First-principles data

formula; space group; system; functional; avg. 1NN radial relaxation around the defect (+ outward, − inward) [Å]; maximum host-atom displacement [Å]
β-silicon nitride; P63/m, #176; neutral V_N defect (site 2 of 2), 28-atom cell; DFT-PBE; -0.095; 0.187